The (100) surface of Rb₂GeClBr₃ (space group Immm) (7.8 Å film) was studied in DFT-HSE06, where its ionization energy equals 5.19 eV.

Within DFT-r2SCAN, a (10-10) film of Ba₃Na₃AsSb₂ (about 7 Å thick (on the ordered crystal's own axes), with Sr for the outermost Ba) is found to have an ionization energy of 3.31 eV.

Within HSE03, the (010) surface of Sn₂PbCs₂Te₄ (space group C2/m) (6.6 Å film) is found to have an ionization energy of 4.31 eV.

Within HSE12, the (111) surface of Mg2RuH6 (space group Fm-3m) (3.8 Å film) is found to have an ionization energy of 6.49 eV.

Within DFT-r2SCAN, the (100) surface of BaSbO₂Cl (space group Cmcm) (11.6 Å film) is found to have an ionization energy of 4.96 eV.

Within v2-sregTM, the (010) surface of arsenopyrite-type FeAsTe (9.1 Å film) is found to have an ionization energy of 5.15 eV.

Within DFT-PBEsol, the (100) surface of Hg₃SnS₄ (space group I4̄2m) (15.0 Å film) is found to have an ionization energy of 4.77 eV.

Within DFT-r2SCAN, the (112̄0) surface of Zn₂HgTe₃ (space group P3m1) (6.6 Å film) is found to have an ionization energy of 5.36 eV.

A sheet of AlCuTe₂ (space group Pm) (1 layer) was studied in TASK, where its ionization energy equals 4.65 eV.

The (010) surface of LaO2 (space group Immm) (13.2 Å film) was studied in DFT-r2SCAN, where its ionization energy equals 4.97 eV.

Within PBEsol+D3(BJ), a sheet of As (space group P-3m1) (2 layers) is found to have an ionization energy of 4.83 eV.

A sheet of 2H-WTe2 (space group P63/mmc) (3 layers) was studied in rev-vdW-DF2, where its ionization energy equals 4.85 eV.

Within DFT-HSE06, the (100) surface of SrGeV₂O₈ (space group C2/m) (8.4 Å film) is found to have an ionization energy of 7.42 eV.

The (010) surface of HgGeSe (space group P2₁/m) (9.9 Å film) was studied in TASK, where its ionization energy equals 4.52 eV.

A (0001) film of LaBr3 (about 11 Å thick, with Cl for the outermost Br) was studied in TASK, where its ionization energy equals 6.52 eV.

Within DFT-HSE06, the (100) surface of AlYN₂ (space group Pna2₁) (11.9 Å film) is found to have an ionization energy of 3.68 eV.

The (110) surface of LiPF₆ (space group Fm3̄m) (12.9 Å film) was studied in r²SCAN+D4, where its ionization energy equals 9.67 eV.

A sheet of VMo₂Se₅Te was studied in HSEsol (remark: doubtful), where its ionization energy equals 5.87 eV.

The (112̄0) surface of ZrLaSbO₆ (space group P312) (5.4 Å film) was studied in DFT-PBEsol, where its ionization energy equals 6.52 eV.

Within DFT-PBEsol, a (100) film of Cu₂Ba₂O₃ (about 13 Å thick (on the ordered crystal's own axes), with Ca for the outermost Ba) is found to have an ionization energy of 4.00 eV.

Within DFT-HSE06, the (100) surface of LaSe2 (space group Immm) (4.3 Å film) is found to have an ionization energy of 5.59 eV.

Within DFT-HSE06, the (100) surface of perovskite GaYO₃ (space group Pnma) (5.5 Å film) is found to have an ionization energy of 6.68 eV.

A sheet of h-BN (1 layer) was studied in DFT (LDA), where its ionization energy equals 6.09 eV.

Within HSE06+D3, a sheet of BiSb₃S₂Te₄ (space group Pm) (1 layer) (remark: doubtful) is found to have an ionization energy of 5.38 eV.